Simulation summary

Mo11Cr5 in Pm / r2SCAN / calculated density 9.23 g cm⁻³ / energy relative to competing phases 119 meV per atom / energy of cohesion 4.84 eV atom⁻¹ / density of states at the Fermi energy 0.35 per eV per atom
silicon(II) sulfide in Cmc2₁ / r²SCAN+rVV10 / calculated density 2.26 g cm⁻³ / energy relative to competing phases 76 meV per atom / energy of cohesion 4.44 eV atom⁻¹; vs experiment: SiS (phase not stated): density 1.85 g/cm³
Sm₂Al₃Ge₄ in Cmce / r2SCAN / calculated density 6.29 g cm⁻³ / energy relative to competing phases 53 meV per atom / density of states at the Fermi energy 0.23 per eV per atom
Mg2TiIn4 in Cmmm / PBEsol / calculated density 6.11 g cm⁻³ / energy relative to competing phases 62 meV per atom / density of states at the Fermi energy 0.63 per eV per atom
Cr₃O₈ in C2/m / r²SCAN+U+rVV10 / calculated density 3.45 g cm⁻³ / energy relative to competing phases 99 meV per atom
Sc₂CuGa₃ in Pmm2 / r2SCAN / calculated density 5.90 g cm⁻³ / energy relative to competing phases 31 meV per atom / energy of cohesion 4.01 eV atom⁻¹ / density of states at the Fermi energy 0.58 per eV per atom
tetragonal scheelite bismuth orthovanadate / r²SCAN+rVV10 / calculated density 7.13 g cm⁻³ / energy relative to competing phases -72 meV per atom / energy of cohesion 5.32 eV atom⁻¹; vs experiment: BiVO4 (pucherite, Pbcn): density 6.57 g/cm³ (calculated from X-ray cell)
LiSrGa₄ in P6̄m2 / r2SCAN / calculated density 5.06 g cm⁻³ / energy relative to competing phases 30 meV per atom / energy of cohesion 2.90 eV atom⁻¹ / density of states at the Fermi energy 0.33 per eV per atom
Cd₄ZnTe₅ in I4̄ / r²SCAN+rVV10 / calculated density 5.77 g cm⁻³ / energy relative to competing phases 3 meV per atom / energy of cohesion 2.47 eV atom⁻¹
Ti₄GeC₃ MAX phase / r2SCAN / calculated density 5.31 g cm⁻³ / energy relative to competing phases -3 meV per atom / energy of cohesion 6.64 eV atom⁻¹ / density of states at the Fermi energy 0.30 per eV per atom
ScPtIn in P6̄2m / r2SCAN / calculated density 10.12 g cm⁻³ / energy relative to competing phases -30 meV per atom / energy of cohesion 5.05 eV atom⁻¹ / density of states at the Fermi energy 0.75 per eV per atom
In₂Te₂S in Cc / r2SCAN / calculated density 5.00 g cm⁻³ / energy relative to competing phases 34 meV per atom / energy of cohesion 2.98 eV atom⁻¹
Ni₂BiS in P4/nmm / r2SCAN / calculated density 8.67 g cm⁻³ / energy relative to competing phases 235 meV per atom / energy of cohesion 3.68 eV atom⁻¹ / density of states at the Fermi energy 0.75 per eV per atom
LiSrMgSiN3 in C2/m / r2SCAN / calculated density 3.63 g cm⁻³ / energy relative to competing phases 8 meV per atom / energy of cohesion 4.59 eV atom⁻¹
BiSb₃Te₆ in R3m / r²SCAN+rVV10 / calculated density 6.66 g cm⁻³ / energy relative to competing phases -3 meV per atom / energy of cohesion 2.76 eV atom⁻¹
tetragonal Ba2YCu3O6 in P4/mmm / r²SCAN+U / calculated density 6.12 g cm⁻³ / energy relative to competing phases -10 meV per atom; vs experiment: density 6.19 g/cm³ (tetragonal oxygen-defect perovskite, single crystal, X-ray density from cell, single-crystal X-ray diffraction)
Er3CuAl3Ge2 in P-62m / r2SCAN / calculated density 7.69 g cm⁻³ / energy relative to competing phases -38 meV per atom / density of states at the Fermi energy 0.36 per eV per atom
MgCdTeSe in R3m / r2SCAN / calculated density 4.62 g cm⁻³ / energy relative to competing phases 65 meV per atom / energy of cohesion 2.85 eV atom⁻¹
BaSrBiSbO6 in R3 / r2SCAN / calculated density 7.06 g cm⁻³ / energy relative to competing phases 20 meV per atom / energy of cohesion 4.77 eV atom⁻¹
Ti₅Bi₄ in I4/m / r2SCAN / calculated density 8.28 g cm⁻³ / energy relative to competing phases -22 meV per atom / energy of cohesion 3.88 eV atom⁻¹ / density of states at the Fermi energy 0.54 per eV per atom
BaSrHfSnO₆ in F4̄3m / r²SCAN+rVV10 / calculated density 7.40 g cm⁻³ / energy relative to competing phases 19 meV per atom / energy of cohesion 6.28 eV atom⁻¹
β-beryllium monoxide / r2SCAN / calculated density 2.92 g cm⁻³ / energy relative to competing phases 15 meV per atom / energy of cohesion 6.28 eV atom⁻¹; vs experiment: density 2.69 g/cm³ (β, tetragonal, theoretical density, high-temperature phase); BeO (hexagonal, P63mc): cohesive energy 6.07 eV per atom (atomization enthalpy at 298 K, thermochemical cycle)
BaZnSn₃ in I4mm / r2SCAN / calculated density 6.47 g cm⁻³ / energy relative to competing phases 43 meV per atom / energy of cohesion 3.06 eV atom⁻¹ / density of states at the Fermi energy 0.35 per eV per atom
RhSbO4 in I41md / r²SCAN+U / calculated density 7.15 g cm⁻³ / energy relative to competing phases -43 meV per atom
OsP4 in C2221 / r2SCAN / calculated density 6.67 g cm⁻³ / energy relative to competing phases 35 meV per atom / energy of cohesion 4.76 eV atom⁻¹; vs experiment: OsP4 (r (CdP4 type), P21/c): density 6.78 g/cm³ (298 K, X-ray density)
Cr₄ZnGaC₂ in P6̄m2 / PBEsol / calculated density 7.11 g cm⁻³ / energy relative to competing phases 30 meV per atom / density of states at the Fermi energy 0.71 per eV per atom
PtAu₃ in R3̄m / r2SCAN / calculated density 19.33 g cm⁻³ / energy relative to competing phases 10 meV per atom / energy of cohesion 3.98 eV atom⁻¹ / density of states at the Fermi energy 0.37 per eV per atom
CaCu₃Ge₂ in C2/m / r2SCAN / calculated density 6.28 g cm⁻³ / energy of cohesion 3.87 eV atom⁻¹ / density of states at the Fermi energy 0.427 per eV per atom
Fe4O5 in Cmcm / r²SCAN+U / calculated density 5.58 g cm⁻³ / energy relative to competing phases 68 meV per atom
Sr₃TiO₅ in I4/mcm / r2SCAN / calculated density 4.77 g cm⁻³ / energy relative to competing phases 64 meV per atom / energy of cohesion 5.90 eV atom⁻¹
LiTiF5 in C2/c / r²SCAN+U / calculated density 2.73 g cm⁻³
LiSr3Ti5Ta3O21 in Cmc21 / r2SCAN / calculated density 5.72 g cm⁻³ / energy relative to competing phases 27 meV per atom / energy of cohesion 6.73 eV atom⁻¹